First-principles data

Formula  Case  Method  Remark  Result
amorphous InGaZnO4 (cooled at 3 K/ps)  O atom (bonded to 3 Ga and 1 Zn; 3.31 Å from the defect) at an O vacancy (charge 0; the missing O was bonded to 2 In and 1 Ga; nearest metals Ga at 1.6 Å, In at 1.8 Å, In at 2.4 Å, Ga at 3.3 Å and Zn at 3.4 Å)  LAK on r2SCAN geometries  such values missed their lab check; a learned potential made the glass  quadrupole coupling C_Q of ¹⁷O 2.73 MHz
initially clean m-HfO2(001) with 8.5 HCl/nm² adsorbed (rearranged structure)  removal of one surface atom as H2O(g), 1.05 nm² supercell  HSE06//r2SCAN+rVV10  not checked against measurements; a rebuilt layer, which a real surface needn't reach; an upper bound  removal energy (at the easiest site found, with any ligands taken from the surface) 2.10 eV
HCOOH on θ = 0.25 ML O (hcp hollows, 2×2) on Ru(0001)  molecular adsorbate, areal density 0.99 nm⁻²  rev-vdW-DF2  not checked against measurements  adsorption energy (negative if bound) -1.09 eV
OH-terminated amorphous SiO2 (4.1 OH nm⁻²)  band of the C-H stretch of CH2 bonded to C and N (the higher in wavenumber of 2 such; one mode per cell) at the reacting site after the step O-H* + Hf(NEtMe)4 → O-Hf(NEtMe)3* + HNEtMe, 1.5 nm² surface cell  r2SCAN+rVV10  one small patch, and a learned potential made the glass; the product may have lower forms  mean length of the stretching bonds 1.100 Å; Cartesian force constant between the bond's two atoms (along the bond) 27.7 eV/Å²
amorphous Al2O3 with 7.2 OH per nm²  reaction Mo(MeCp)(CO)2(NO) → Mo(MeCp)(CO)(NO)* + CO (Mo(MeCp)(CO)2(NO) = dicarbonyl(methylcyclopentadienyl)(nitrosyl)molybdenum) at a full inhibitor layer of bis(dimethylamino)dimethylsilane (bound by SiMe2(NMe2)2 + H* → SiC4H12N* + C2H7N; 1.8 per nm²), less one molecule per cell,, 1.11 nm² cell  HSE06-D3(BJ)//r2SCAN+rVV10  not checked against measurements; an unconfirmed saddle; one patch of a glass that a learned potential made; the slab has a lower form  transition-state energy (relative to the separated reactants) 0.29 eV; activation barrier (from the adsorbed state) 1.38 eV; shift of the transition-state energy by the inhibitor (inhibited less uninhibited surface, each at its best site) 0.16 eV
amorphous 1:3:6 indium-gallium-zinc oxide  O atom (bonded to 1 In, 1 Ga and 2 Zn; to 1 In, 1 Ga and 1 Zn without the defect; 3.15 Å from the defect) at an O vacancy (charge 0; the missing O was bonded to 1 In, 1 Ga and 2 Zn; nearest metals Ga at 1.7 Å, Zn at 1.7 Å, Zn at 1.9 Å, In at 2.8 Å and Ga at 3.5 Å)  LAK on r2SCAN geometries  such values missed their lab check; a learned potential made the glass  quadrupole coupling C_Q of ¹⁷O 3.29 MHz
amorphous indium zinc oxide with an atomic In:Zn ratio of 1:1  In atom (bonded to 6 O; to 5 O without the defect; 3.20 Å from the defect) at interstitial H (charge -1; as H on metal; nearest metals Zn at 1.6 Å, In at 1.9 Å, Zn at 2.4 Å, Zn at 2.7 Å and In at 2.8 Å)  r2SCAN meta-GGA  not checked against measurements; a learned potential made the glass; usually not the lowest form at this charge; without the cell's charged background, about 0.2 eV higher per unit of positive charge; with the core hole its sign may differ  initial-state In 1s binding-energy shift (relative to its element's mean in the defect-free film) 0.12 eV; initial-state In 1s binding-energy shift (relative to the same atom without the defect) -0.14 eV
amorphous Ga2O3  Ga atom (with a share of the trapped electrons; neighbours O at 1.87, 2.00, 2.02 and 2.16 Å; nearest metal Ga at 2.40 Å; 3.44 Å from the defect) at interstitial H (charge -1; as a hydroxyl; nearest metals Ga at 2.5 Å, Ga at 2.5 Å, Ga at 2.6 Å, Ga at 2.7 Å and Ga at 2.7 Å)  r2SCAN meta-GGA  such values missed their lab check; a learned potential made the glass; metals trap two of the electrons, and in HSE06 such forms are almost never as stable as charge +1; includes a lasting rearrangement of the glass  quadrupole coupling C_Q of ⁷¹Ga -41.1 MHz; field-gradient asymmetry η 0.31
W(110) with one W atom 4.4 Å below the surface replaced by P  -  BEEF-vdW on rescaled rev-vdW-DF2 geometries  the same calculation in rev-vdW-DF2 missed its lab check on pure metals  substitution energy (P taken from gaseous PH3 minus 3/2 H2, W returned to solid W) 1.20 eV
Sn(NMe2)4 adsorbed on amorphous Si3N4 with 4.3 NH2 and 4.3 NH per nm²  molecular adsorbate, areal density 0.86 nm⁻²  RPBE-D3//r2SCAN+rVV10  not checked against measurements; partly dissociated, with a bond stretched by over 18%; one small patch, and a learned potential made the glass; the surface is metastable, as it has a lower form; a bond of the surface opens  adsorption energy (negative if bound) -1.71 eV
H-terminated Si(111) (one H per surface Si atom)  etch step (*Si)SiH2(OH) + H2O(g) → *SiH + SiH2(OH)2(g) (H2O breaking the last Si-Si back bond), cell area 1.15 nm²  transition-state theory on r2SCAN+rVV10  this method missed its lab check on barriers  log10 of the rate of crossing the barrier in s⁻¹ (from the gas at 1 Torr, per free site, 25 °C) -14.7; log10 of the rate of crossing the barrier in s⁻¹ (from the gas at 1 Torr, per free site, 250 °C) -7.4; log10 of the rate of crossing the barrier in s⁻¹ (from the gas at 1 Torr, per free site, 600 °C) -3.4; log10 of the rate constant of crossing the barrier in s⁻¹ (from the adsorbed state, 25 °C) -11.1; log10 of the rate constant of crossing the barrier in s⁻¹ (from the adsorbed state, 250 °C) -1.5; log10 of the rate constant of crossing the barrier in s⁻¹ (from the adsorbed state, 600 °C) 3.6
interstitial O at the asymmetric 33.6° grain boundary (-2 -13 5)/(-3 -3 2) (Σ33) in bcc Mo  site ranked 76 of 90 from the most stable by a learned potential, 0.72 solute atoms per nm²  LAK + Landauer transport  the same calculation in r2SCAN missed its lab check on pure metals' clean boundaries  specific resistance added to the clean boundary's 0.098 fΩ m²; specific resistance 0.985 fΩ m²; mean electron reflection probability (incident from the (-2 -13 5) grain) 53.8 %; mean electron reflection probability (incident from the (-3 -3 2) grain) 53.3 %; Landauer conductance per area 0.5443 ×10¹⁵ S/m²